Computed values

Q: What does r2SCAN give for Si substituting for As in rock-salt InAs (Fm-3m) (6.25% Si) (remark: doubtful: the k-mesh, or the interpolation on it, may be too coarse)?
A: The mean dopant–neighbour distance over the 6 closest atoms is 2.849 angstrom.

Task: estimate the r2SCAN result for Ga_Ti (next to 1 S and 5 Se) in a sheet of ordered Hf0.6Ti0.4S0.8Se1.2 (on 1 of 4 sublattice sites) (remark: doubtful: a label or description may not fit the structure that was computed).
Answer: mean dopant–neighbour distance over the 6 closest atoms 2.766 angstrom

Task: estimate the r2SCAN result for Bi_Si in magnesium metasilicate post-perovskite (Cmcm, no. 63) (16.7% Bi substitution).
Answer: mean dopant–neighbour distance over the 6 closest atoms 2.373 angstrom and volume change per atom 27.43 %

Q: What does HSE06 give for Te_Mg in ringwoodite (magnesium orthosilicate) (on 1 of 8 sublattice sites)?
A: The mean dopant–neighbour distance over the 6 closest atoms is 2.407 angstrom and the volume change per atom is 13.75 %.

Q: What does HSE06 give for Be_Ni in Ni2SiO4 (nickel orthosilicate) (Fd-3m, no. 227) (25% Be substitution)?
A: The mean dopant–neighbour distance over the 6 closest atoms is 2.024 angstrom and the volume change per atom is -2.812 %.

Task: estimate the r2SCAN result for P_Al in rhombohedral AlBiO3 (25% P substitution).
Answer: mean dopant–neighbour distance over the 6 closest atoms 2.471 angstrom and volume change per atom 17.92 %

Q: What does r2SCAN give for Zn_Pb in rock-salt lead telluride (on 1 of 16 sublattice sites) (remark: doubtful: a label or description may not fit the structure that was computed)?
A: The mean dopant–neighbour distance over the 6 closest atoms is 3.192 angstrom.

Task: estimate the r2SCAN result for N substituting for Se in Pd3Se (Cmcm) (1 in 8).
Answer: mean dopant–neighbour distance over the 6 closest atoms 2.309 angstrom and volume change per atom -2.921 %

Q: What does PBEsol give for Si_Sn (site 2 of 2) in SnF3 (Fm-3m, no. 225) (on 1 of 8 sublattice sites) (remark: doubtful: the cell's symmetry or starting geometry may have kept it from a lower structure)?
A: The mean dopant–neighbour distance over the 6 closest atoms is 2.229 angstrom and the volume change per atom is -8.196 %.

Task: estimate the r2SCAN result for As substituting for S (site 3 of 3) in Pb2SSe (Cm) (16.7% As).
Answer: mean dopant–neighbour distance over the 6 closest atoms 2.976 angstrom and volume change per atom -0.560 %

Q: What does r2SCAN give for Cr_Nb in KNbO3 (potassium niobate) (P4mm, no. 99) (16.7% Cr substitution)?
A: The mean dopant–neighbour distance over the 6 closest atoms is 1.958 angstrom.

Task: estimate the r2SCAN result for Ta_Ba in trigonal barium disilicide (P-3m1, no. 164) (5.56% Ta substitution).
Answer: mean dopant–neighbour distance over the 6 closest atoms 2.685 angstrom and volume change per atom -1.788 %

Task: estimate the r²SCAN+D3(BJ) result for Na_Ta (site 1 of 2) in 4Hc-tantalum diselenide (P6_3mc, no. 186) (on 1 of 12 sublattice sites) (remark: doubtful: a label or description may not fit the structure that was computed).
Answer: mean dopant–neighbour distance over the 6 closest atoms 3.012 angstrom and volume change per atom 3.267 %

Task: estimate the HSE06 result for a B substitutional on Zn in ZnO<sub>2</sub> (No. 205) (1-in-8 replacement).
Answer: mean dopant–neighbour distance over the 6 closest atoms 1.840 angstrom and volume change per atom -0.878 %

Task: estimate the r2SCAN result for Pt_Ni in β-nickel oxalate (on 1 of 4 sublattice sites) (remark: not the ground state; doubtful: a label or description may not fit the structure that was computed).
Answer: mean dopant–neighbour distance over the 6 closest atoms 2.253 angstrom

Task: estimate the rVV10 result for Sr_Nb (site 1 of 3) in NbSe2 (niobium diselenide) (P-6m2, no. 187) (on 1 of 12 sublattice sites).
Answer: mean dopant–neighbour distance over the 6 closest atoms 3.153 angstrom and volume change per atom 5.010 %

Q: What does PBEsol give for Bi_Sn (site 2 of 2) in Sn3Pb2MgTe6 (C2/m, no. 12) (11.1% Bi substitution)?
A: The mean dopant–neighbour distance over the 6 closest atoms is 3.137 angstrom and the volume change per atom is 0.486 %.

Q: What does r2SCAN give for In_Te in Te (tellurium) (Pm-3m, no. 221) (on 1 of 64 sublattice sites) (remark: doubtful: the k-mesh, or the interpolation on it, may be too coarse)?
A: The mean dopant–neighbour distance over the 6 closest atoms is 3.036 angstrom.

Task: estimate the r2SCAN result for F_C (6-fold site) in rhombohedral aluminum carbide (R-3m, no. 166) (on 1 of 21 sublattice sites) (remark: doubtful: a label or description may not fit the structure that was computed).
Answer: mean dopant–neighbour distance over the 6 closest atoms 2.358 angstrom

Q: What does PBEsol give for In_Cr in CrW4VN6 (P3m1, no. 156) (on 1 of 4 sublattice sites) (remark: doubtful: the cells may differ in a second way, such as a distortion that only some of them made, so their differences needn't come from the stated change)?
A: The mean dopant–neighbour distance over the 6 closest atoms is 2.275 angstrom.

Q: What does PBEsol give for Mg_Tl in In2TlScCl6 (R3, no. 146) (on 1 of 4 sublattice sites)?
A: The mean dopant–neighbour distance over the 6 closest atoms is 2.823 angstrom and the volume change per atom is -2.439 %.

Q: What does rVV10 give for Ag_Hg in HgCa2I4 (R-3m, no. 166) (on 1 of 4 sublattice sites)?
A: The mean dopant–neighbour distance over the 6 closest atoms is 3.335 angstrom and the volume change per atom is 1.191 %.

Task: estimate the r2SCAN result for Al_Pb (site 4 of 4) in Pb7STe6 (P-1, no. 2) (on 1 of 14 sublattice sites) (remark: doubtful: a label or description may not fit the structure that was computed).
Answer: mean dopant–neighbour distance over the 6 closest atoms 2.941 angstrom

Q: What does r2SCAN give for Pt_Li in lithium niobite (LiNbO2) (on 1 of 8 sublattice sites)?
A: The mean dopant–neighbour distance over the 6 closest atoms is 2.499 angstrom and the volume change per atom is 12.66 %.

Q: What does HSE06 give for Te_Ca in rock-salt calcium oxide (on 1 of 16 sublattice sites) (remark: doubtful: the run may have ended in a false, metastable or unconverged electronic or spin state)?
A: The mean dopant–neighbour distance over the 6 closest atoms is 2.544 angstrom and the volume change per atom is 2.512 %.

Task: estimate the r2SCAN result for Hf_Mg in pyrite-type magnesium peroxide (on 1 of 8 sublattice sites).
Answer: mean dopant–neighbour distance over the 6 closest atoms 2.136 angstrom and volume change per atom 3.362 %